DFT results

When Sr3Ni4P4 (space group Immm) is calculated with DFT (r2SCAN), the absorption cross section per unit volume of a small sphere in water from 400 to 700 nm is 25 μm²/μm³ and the absorption cross section per unit volume of a small sphere in water from 700 to 1350 nm is 8.0 μm²/μm³.

When Ga3Cu2Mg4 (space group C2/m, monoclinic) is calculated with DFT (r2SCAN), the copper 3d density of states at the Fermi energy per eV per copper atom is 0.078, the gallium 4s density of states at the Fermi energy per eV per gallium atom is 0.060 and the gallium 4p density of states at the Fermi energy per eV per gallium atom is 0.45.